DFT results

1. amorphous Ga-Zn oxide (Ga:Zn = 1:1), metal with a share of the trapped electrons at an O vacancy holding one H (charge -1; with two electrons trapped on metals): HSE06 on r2SCAN geometries (remark: such values missed their lab check; a learned potential made the glass; some sites may ionize in a larger cell; some sites aren't minima in HSE06; some sites include a lasting rearrangement of the glass) site-averaged magnitude of the ⁶⁷Zn NMR quadrupolar coupling C_Q (23 such Zn sites) 29.3 MHz, minimum absolute nuclear quadrupole coupling constant C_Q of zinc-67 among 23 sites where that atom is zinc 15.0 MHz, largest absolute ⁶⁷Zn quadrupole coupling constant C_Q among 23 sites occupied by Zn 56.6 MHz, SD (1σ) of abs(C_Q) for ⁶⁷Zn over 23 Zn sites 10.8 MHz, ⁶⁷Zn NQCC magnitude abs(C_Q), averaged over the 4 sites where it is bonded to 2 O 46.0 MHz, ⁶⁷Zn NQCC magnitude abs(C_Q), averaged over the 18 sites where it is bonded to 3 O 25.0 MHz
2. m-hafnium oxide, pair made of S replacing O and Al replacing Hf (S(O)–Al(Hf)), charge +3, on the O site with 3 Hf at 2.04 to 2.14 Å, atom: Al with 5 O at 1.83 to 2.00 Å, 1 S at 2.30 Å and 2 Hf at 2.76 to 2.83 Å, part of the defect: r2SCAN ΔSCF (remark: such values missed their lab check, which had only other elements) Al 2p XPS chemical shift vs. Al on the Hf site (q = -1) 0.18 eV, Al 2p initial-state CLS vs. Al_Hf (q = -1) 0.33 eV, final-state component of the Al 2p CLS (vs. Al_Hf with q = -1) -0.15 eV
3. MgO [Fm-3m], Mn on Mg's site, charge +2, 3 unpaired electrons: r2SCAN + T-matrix (remark: not checked against measurements; the defect's scattering is probably a little low; a charged defect's resonance can depend on the cell's size; leaves out scattering by the defect's spin or reorientation) lowest resonance frequency in phonon scattering from the phase shifts, including broad resonances 11 THz
4. indium arsenide (InAs) [F-43m, no. 216], uniaxial strain εzz, z ⊥ (110), εxx = εyy = εxy = 0: DFT-r2SCAN length of the most stretched In–As bond at 0% tensile strain 2.646 Å, length of the most stretched In–As bond at 1.2% tensile strain 2.660 Å, length of the most stretched In–As bond at 3% tensile strain 2.684 Å, length of the most stretched In–As bond at 6% tensile strain 2.725 Å, length of the most stretched In–As bond at 9% tensile strain 2.771 Å, length of the most stretched In–As bond at 12% tensile strain 2.821 Å